crystal  space group  method  E_f [eV/atom]
BiSnW₈  I4mm  r2SCAN+rVV10  0.10